Calculated properties

Crystal; Symmetry; Case; Method; Remark; Result; lab value
ferroelectric lithium tantalate(112̄0) slab; -; 10.3 Å thick; DFT-PBEsol; -; "mean distance to the nearest neighbour 1.897 Å; distance between the film's outermost nuclei 9.680 Å; shortest distance between two atoms 1.794 Å"; -
tetragonal ordered Hf₀.₂₅Zr₀.₇₅O₂; I4̄2m; neutral V_O defect (next to 1 Hf and 1 Zr), 24-atom supercell; DFT-PBE; -; "calculated widest gap near the Fermi level 2.483 eV; calculated gap between filled and empty levels 0.947 eV"; -
TaSSe; -; As_S defect in a sheet, 1-in-12 replacement; DFT-PBEsol; -; substitution energy 1.68 eV; -
orthorhombic TaMoCo₂(110) slab; Pmmm; 8.6 Å thick; DFT-PBEsol; -; density of states within about 0.2 eV of the Fermi level 1.237 states/eV per atom; -
cubic silver oxide(111) slab; -; 5.4 Å thick; DFT-HSE06; -; electron affinity 4.37 eV; -
rhombohedral InGaNAs; R3m; neutral V_N defect, (0001) biaxial strain ε = -1% (indexed on the ordered crystal's axes), 28 atoms per cell; DFT-PBEsol; -; density of states within about 0.4 eV of the Fermi level 0.203 states/eV per atom; -
cubic SrLi₃; Fm3̄m; -; DFT-PBEsol; -; volume 29.6 Å³ per atom; -
α-TeO2; P41212; (001) surface, 5.6 Å film; DFT-PBE; -; ionization potential 5.48 eV; -
monoclinic ordered In₀.₅Ga₀.₅AlO₃; Cm; -; DFT-PBE; -; "calculated widest gap near the Fermi level 2.623 eV; calculated gap between filled and empty levels 2.623 eV"; -
monoclinic ordered Ta₀.₅Nb₁.₅O₅; Pm; -; DFT-r2SCAN; -; volume 17.2 Å³ per atom; -
rhombohedral HfZrCN; R3m; -; LAK; -; density of states within about 0.4 eV of the Fermi level 0.217 states/eV per atom; -
tetragonal LiCuS(101) slab; P4₂/mmc; 12.7 Å thick; DFT-PBEsol; -; surface energy 0.31 J/m²; -
RuIr; P-6m2; (11-20) surface, 9.6 Å film; DFT (LDA); -; work function 5.10 eV; -
orthorhombic In₂GaSb₂Bi(010) slab; Imm2; 6.9 Å thick; PET-MAD-S 1.6 (machine-learned potential); -; surface energy 0.47 J/m²; -
tetragonal HfGe₅N₈; I4̄; neutral Hᵢ defect, 28-atom cell, μ_i = μ_i(pure element); WC; doubtful: it includes the strain energy of another functional's geometry; formation energy 0.73 eV; -
K5SnAs3; P21/c; neutral Sn interstitial, 36-atom cell; DFT-HSE06; -; "calculated widest gap near the Fermi level 0.794 eV; calculated gap between filled and empty levels 0.794 eV"; -
monoclinic ordered Hf₀.₅Ti₀.₅Cl₄; P2; -; r2SCAN+rVV10; doubtful; mean electron effective mass 4.85 electron masses; -
orthorhombic ordered Ba₀.₂Sr₀.₈O; Immm; -; HSE06@PBE; -; calculated band gap 4.10 eV; -
Mg4I5Br3; Cm; -; DFT (LDA); doubtful; hole mass (harmonic mean over directions) 0.717 m_e; -
W2Se3Te; C2/m; -; rev-vdW-DF2; -; "lattice constant a 27.40 Å; lattice constant b 3.361 Å; lattice constant c 5.806 Å; density 9.276 g/cm³; mean distance to the nearest neighbour 2.576 Å; β of the conventional cell 101.3 °"; -
hexagonal NaSrAs(101̄0) slab; P6̄2m; 20.2 Å thick; PW91; -; ionization potential 2.79 eV; -
orthorhombic TiNbGe₄(110) slab; F222; 4.4 Å thick; DFT-PBE; -; "mean distance to the nearest neighbour 2.633 Å; distance between the film's outermost nuclei 3.049 Å; shortest distance between two atoms 2.582 Å"; -
monoclinic Hf₉Si₉C₁₆P₂; Cm; middle pair; DFT-PBEsol; doubtful; interaction energy of the pair (negative for attraction) 2.174 eV; -
rhombohedral ordered AlP₀.₆As₀.₄; R3m; neutral P_As defect (site 2 of 2), 30-atom supercell; HSE06@PBE; -; "calculated widest gap near the Fermi level 2.057 eV; calculated gap between filled and empty levels 2.057 eV"; -
tetragonal ordered Mg₀.₂Zn₀.₈S(100) slab; I4̄; 4.3 Å thick; r2SCAN+rVV10; -; electron affinity 4.11 eV; -
tetragonal B₂SbAs; P4̄m2; neutral V_As defect, 32-atom supercell; DFT-PBEsol; -; largest spin moment on one atom 0.035 μB; -
gallium (Ga); -; (0001)-oriented film, ~12 Å thick, outermost Ga replaced by In; vdW-DF2; -; work function 4.18 eV; -
orthorhombic Ta₂NbCN₂; Amm2; -; DFT-PBE; -; formation energy -0.90 eV per atom; -
lautite (CuAsS); -; (010) surface, 3.8 Å thick; DFT-PBEsol; doubtful: the gap is so narrow that the bands may be crossed or inverted; calculated smallest direct gap 0.087 eV; -
tetragonal CdAg₅In₂; I4/mmm; -; DFT-PBEsol; -; formation energy -0.05 eV per atom; -
tetragonal lead sulfide (PbS); I4/mmm; +2.25% biaxial strain in the (001) plane; DFT-HSE06; -; "calculated widest gap near the Fermi level 1.119 eV; calculated gap between filled and empty levels 1.119 eV"; unstrained PbS (NaCl type, Fm-3m): band gap 0.42 eV
trigonal Si₂CGe(112̄0) slab; P3m1; 3.5 Å thick; RPBE; doubtful: it includes the strain energy of another functional's geometry; surface energy 0.26 J/m²; -